DFT results

1. short-circuited metal-insulator-metal stack (metal: Al(111), insulator: wurtzite Al0.67Sc0.33N(0001)), 8 cation planes thick, ordered alloy with zigzag chains of the rarer cation, fcc Al strained to fit the film, abrupt single-domain model, with 1/3 N removed and 1/3 O added for each outermost cation at its top interface, polarized toward the top interface: RPBE on r2SCAN+rVV10 geometries (remark: the same calculation in HSE06 missed its lab check; an electrode reconstructed) Φn (P pointing away from the interface) 0.80 eV, conduction-band offset from the electrode Fermi level (P toward the interface) 0.35 eV, hole SBH at the interface on the tail side of the polarization vector 2.08 eV, hole Schottky barrier height with polarization pointing toward the interface 2.53 eV
2. gas-phase dissociation mmp → CH3OCH2C(O)CH3 + CH3, parent molecule: 1-methoxy-2-methyl-2-propoxyl radical: B2GP-PLYP-D3(BJ)//ωB97X-D3(BJ) (remark: not checked against measurements) bond dissociation energy at 0 K 0.08 eV
3. Pd2 Si1 [P-62m], random distribution of Pd on the Si sublattice, 5.8 defects per 100 lattice sites, i.e. 17% of the Si sublattice: r2SCAN on PBEsol geometries (remark: many defects may have changed form on relaxing) electronic density of states at the Fermi energy, N(EF) 0.36 states/(eV atom)
4. Si(100)-(2×1):H,OH (one of each per dimer, OH at the same end of every dimer in a row), band of the O-H stretch of OH bonded to Si (one mode per cell) at the reacting site after the step O-H* + HfCl4 → O-HfCl3* + HCl, lateral cell size 1.2 nm²: PBEsol (remark: the product may have lower forms) harmonic wavenumber 3688 1/cm
5. clean TiN (100) facet, (2,4-dimethylpentadienyl)(ethylcyclopentadienyl)ruthenium adsorbed on a full inhibitor layer of aniline (bound by aniline → C6H6N* + ½ H2; 4.5 per nm²), less one molecule per cell,, lateral cell area: 1.78 nm²: optB88-vdW//r2SCAN+rVV10 (remark: not checked against measurements; its electronic state is in doubt) adsorption energy for molecular (undissociated) adsorption, negative if favorable -0.95 eV
6. Al1 Ni1 [Pm-3m], V_Ni–S complex, 8 Al and 6 Ni around S, counting Ni vacancy formation relative to pure Ni, S supplied by H2S with loss of H2: r2SCAN (remark: not checked against measurements) heat of solution without zero-point correction 2.88 eV, solution energy E_sol including zero-point energy 2.77 eV
7. an adlayer of SiH on Si-terminated TiSi(210) (axes b < c < a), 0.97 nm² cell: RPBE//rev-vdW-DF2 (remark: not checked against measurements) mean reaction energy per adsorbate for forming the adlayer from SiH4(g) and H2(g), at 1.0 nm⁻² 0.24 eV, mean reaction energy per adsorbate for forming the adlayer from SiH4(g) and H2(g), at 4.1 nm⁻² -0.16 eV, mean reaction energy per adsorbate for forming the adlayer from SiH4(g) and H2(g), at 6.2 nm⁻² -0.13 eV, mean reaction energy per adsorbate for forming the adlayer from SiH4(g) and H2(g), at 8.2 nm⁻² -0.10 eV, mean reaction energy per adsorbate for forming the adlayer from SiH4(g) and H2(g), at 10.3 nm⁻² -0.06 eV, mean reaction energy per adsorbate for forming the adlayer from SiH4(g) and H2(g), at 12.3 nm⁻² 0.00 eV
8. gaseous Mo(CO)4(PMe3), name: tetracarbonyl(trimethylphosphine)molybdenum: ωB97X-D3(BJ) smallest molybdenum–carbon internuclear separation (central atom to ligand) 1.920 Å, largest Mo–C separation between centre and ligand 2.041 Å, distance between the molybdenum and phosphorus atoms 2.463 Å, C-Mo-C bond angle (min.) 88 degrees, θ_max(C–Mo–C) 177 degrees, smallest C–Mo–P valence angle 89 degrees
9. gaseous HfCpF, name: (cyclopentadienyl)fluorohafnium: ωB97M-V//ωB97X-D3(BJ) (remark: not checked against measurements; spin-contaminated) adiabatic ionization potential 6.53 eV, vertical first electron affinity 0.50 eV, EA_ad 0.53 eV, anion vertical detachment energy 0.56 eV
10. lithium- and tantalum-codoped wurtzite AlN, with 4.17% and 4.17% of cation sites occupied, respectively, stress-free, Al44Li2Ta2N48 SQS supercell, one configuration: PBEsol (remark: the same calculation in r2SCAN+rVV10 missed its lab check) ε∞ (E ⊥ c) 4.76, extraordinary component of the high-frequency dielectric tensor, E ∥ c 5.07
11. clean Ru(0001), reaction RuO4 → RuO3* + O* at a full inhibitor layer of hexafluoroacetylacetone (enol) (bound by Hhfac → C5HO2F6* + ½ H2; 2.5 per nm²), 1.57 nm² supercell, gas pressure 10 Pa: transition-state theory on r2SCAN+rVV10 (remark: not checked against measurements; from a constrained structure, not a true saddle; other bonds change too; the rate leaves out the wait in a deeper state, so may be far too fast; the top may be a constrained point on the way into the layer; with estimated vibrations) log10 of the reverse rate constant in s⁻¹ at 250 °C -31.1
12. antipolar orthorhombic (Pbca) HfO2 with Ce on 6.25% of the cation sites, with the dopants filling adjacent cation planes in turn, normal to the polar phase's c axis, σ = 0, Hf30Ce2O64 supercell: r2SCAN+rVV10 shortest axis of the pseudocubic unit cell 5.024 Å, bpc (apc ≤ bpc ≤ cpc) 5.073 Å, long-axis lattice parameter of the pseudocubic cell 5.239 Å